1. bare monoclinic HfO2(-111), Cl atom (bonded to Hf of the surface) of the adsorbed product of the step TiCl3* → TiCl2* + Cl* (earlier: TiCl4 dissociates at its bond to Cl), coverage 0.76 per nm²: r2SCAN ΔSCF on r2SCAN+rVV10 geometries (remark: not checked against measurements; the product may have lower forms) Cl 2p3/2 BE shift (reference: Cl attached to Ti in TiCl4 vapor) -2.67 eV, ΔBE_initial(Cl 2p3/2) vs. Cl bonded to Ti in TiCl4(g) -1.61 eV, final-state contribution to the Cl 2p3/2 core-level shift relative to Cl bonded to Ti in gas-phase TiCl4 -1.06 eV
2. Si(111) slab with every first-layer Si singly terminated by H, Cl atom (bonded to Si of the surface) of reacted SOCl2 (split into ClOS (on Si) and Cl (on Si)), coverage 0.87 per nm²: HSE06 ΔSCF on r2SCAN+rVV10 geometries (remark: not checked against measurements; other products may be lower) Cl 2p3/2 BE shift (reference: Cl attached to S in SOCl2 vapor) -2.44 eV
3. Mo(110) surface with a 1/2 ML (2×1) oxygen overlayer in threefold sites, Cl atom (bonded to W, and to 2 Mo of the surface) of intact adsorbed WCl5, coverage 0.89 per nm²: PBEsol ΔSCF on r2SCAN+rVV10 geometries (remark: not checked against measurements; partly dissociated, with a bond stretched by over 18%; at best metastable, as a reacted form is lower) BE(Cl 2p3/2) + Φ(adsorbate-free surface) − BE(Cl 2p3/2, Cl bonded to H in HCl gas) -3.42 eV
4. hydroxylated α-Al2O3(1-102), with 4.1 terminal OH and 4.1 bridging OH per nm², Cl atom (in Cl3Si; bonded to Si; one of 3 alike) of reacted SiCl4 (split into Cl3Si (on O) and Cl (on Al)), coverage 0.82 per nm²: r2SCAN ΔSCF on r2SCAN+rVV10 geometries (remark: not checked against measurements; other products may be lower) Cl 2p3/2 BE shift (reference: Cl attached to Si in SiCl4 vapor) -0.68 eV, ΔBE_initial(Cl 2p3/2) vs. Cl bonded to Si in SiCl4(g) 0.20 eV, final-state contribution to the Cl 2p3/2 core-level shift relative to Cl bonded to Si in gas-phase SiCl4 -0.88 eV
5. bare (10-10) face of beta-Si3N4, Cl atom (bonded to Si of the surface) of reacted BCl3 (split into BCl2 (on N) and Cl (on Si)), coverage 0.76 per nm²: HSE06 ΔSCF on r2SCAN+rVV10 geometries (remark: not checked against measurements; other products may be lower) Cl 2p3/2 BE shift (reference: Cl attached to B in BCl3 vapor) -1.60 eV
6. (101) facet of SiO2 in the α-cristobalite phase capped with 4.9 F per nm², Cl atom (bonded to Ta; Cl-Ta 2.32 Å; one of 4 alike) of intact adsorbed TaCl5, coverage 0.61 per nm²: r2SCAN ΔSCF on r2SCAN+rVV10 geometries (remark: not checked against measurements) Cl 2p3/2 BE shift from the 5-atom average of Cl bonded to Ta in gas-phase TaCl5 -0.90 eV, initial-state term of the Cl 2p3/2 core-level binding-energy shift relative to Cl with an Ta neighbour in gaseous TaCl5, averaged over 5 such atoms -0.29 eV, chlorine 2p3/2 shift, final-state (screening) part, relative to Cl bonded to Ta in gaseous TaCl5, averaged over 5 such atoms -0.61 eV
7. clean Ir(111), Cl atom (bonded to W; Cl-W 2.31 Å) of intact adsorbed WCl6, coverage 0.98 per nm²: PBEsol ΔSCF on r2SCAN+rVV10 geometries (remark: not checked against measurements; at best metastable, as a reacted form is lower) BE(Cl 2p3/2) + Φ(adsorbate-free surface) − BE(Cl 2p3/2, Cl bonded to W in WCl6 gas) -2.07 eV
8. pristine TiN(100), Cl atom (bonded to Ti of the surface) of the adsorbed product of the step WCl5 → WCl4* + Cl*, coverage 0.86 per nm²: RPBE ΔSCF on r2SCAN+rVV10 geometries (remark: not checked against measurements; may be in another magnetic state; the product may have lower forms) BE(Cl 2p3/2) + Φ(adsorbate-free surface) − BE(Cl 2p3/2, Cl bonded to H in HCl gas) -6.90 eV
9. clean Ru(0001), Cl atom (bonded to 3 Ru of the surface) of the adsorbed product of the step SiCl4 → SiCl3* + Cl*, coverage 0.99 per nm²: r2SCAN ΔSCF on r2SCAN+rVV10 geometries (remark: not checked against measurements; the product may have lower forms) BE(Cl 2p3/2) + Φ(adsorbate-free surface) − BE(Cl 2p3/2, Cl bonded to Si in SiCl4 gas) -2.82 eV, Cl 2p3/2 BE shift, initial-state part (adsorbate-free surface WF added, reference: Cl bonded to Si in gas-phase SiCl4) 0.58 eV, electronic relaxation part of the work-function-corrected chlorine 2p3/2 XPS shift vs. Cl attached to Si in SiCl4 vapour (Φ of the adsorbate-free surface added) -3.40 eV
10. adsorbate-free CoSi2(111) cut to expose an intact Si-Co-Si sandwich layer, Cl atom (bonded to Ta; Cl-Ta 2.36 Å) of intact adsorbed TaCl5, coverage 0.91 per nm²: RPBE ΔSCF on r2SCAN+rVV10 geometries (remark: not checked against measurements; at best metastable, as a reacted form is lower; a charge-transfer final state, so the main line may lie higher) ΔEB(Cl 2p3/2) + Φ(adsorbate-free surface), relative to the average over 5 Cl bonded to Ta in gaseous TaCl5 -2.99 eV
11. non-crystalline InGaZnO4 carrying 6.9 OH per nm² of surface, Cl atom (in AlCl; bonded to Al; accepting an H bond from O) of the adsorbed product of the step O-H* + O-AlCl2* → (O)2AlCl* + HCl (earlier: AlCl3 monomer binds at O-H and loses Cl as HCl), coverage 0.86 per nm²: PBEsol ΔSCF on r2SCAN+rVV10 geometries (remark: not checked against measurements; one small patch, and a learned potential made the glass; the surface is metastable, as it has a lower form; the product may have lower forms) Cl 2p3/2 BE shift (reference: Cl attached to Al in AlCl3 vapor) -3.00 eV
12. pristine AlN(10-10), Cl atom (in Cl3Si; bonded to Si; Cl-Si 2.07 Å; one of 2 alike) of the adsorbed product of the step Si2Cl6 → SiCl3* + SiCl3* (SiCl3 = trichlorosilyl), coverage 1.08 per nm²: HSE06 ΔSCF on r2SCAN+rVV10 geometries (remark: not checked against measurements; the product may have lower forms) Cl 2p3/2 BE shift (reference: Cl attached to Si in Si2Cl6 vapor) -2.24 eV
13. clean Rh(111), Cl atom (bonded to Si, and to Rh of the surface; one of 2 alike) of intact adsorbed SiMe2Cl2, coverage 1.01 per nm²: RPBE ΔSCF on r2SCAN+rVV10 geometries (remark: not checked against measurements; at best metastable, as a reacted form is lower) core-level Cl 2p3/2 binding-energy shift (relative to Cl bonded to Si in gaseous SiMe2Cl2, after adding the adsorbate-free surface's work function) -0.68 eV
14. clean NiSi(010) (Pnma setting, b the shortest axis), Cl atom (in Cl4W; bonded to W, and to Si of the surface) of reacted WCl5 (split into Cl4W (on Ni and Si) and Cl (on Si)), coverage 0.89 per nm²: r2SCAN ΔSCF on r2SCAN+rVV10 geometries (remark: not checked against measurements; the thin slab distorts; the surface is metastable, as it has a lower form; other products may be lower) BE(Cl 2p3/2) + Φ(adsorbate-free surface) − BE(Cl 2p3/2, Cl bonded to H in HCl gas) -3.56 eV, Cl 2p3/2 BE shift, initial-state part (adsorbate-free surface WF added, reference: Cl bonded to H in gas-phase HCl) 0.43 eV, electronic relaxation part of the work-function-corrected chlorine 2p3/2 XPS shift vs. Cl attached to H in HCl vapour (Φ of the adsorbate-free surface added) -3.99 eV
15. pristine RuAl(110), Cl atom (in Cl4Ta; bonded to Ta; one of 2 alike) of reacted TaCl5 (split into Cl4Ta (on Al and Ru) and Cl (on Al and Ru)), coverage 1.00 per nm²: RPBE ΔSCF on r2SCAN+rVV10 geometries (remark: not checked against measurements; other products may be lower) ΔEB(Cl 2p3/2) + Φ(adsorbate-free surface), relative to the average over 5 Cl bonded to Ta in gaseous TaCl5 -2.63 eV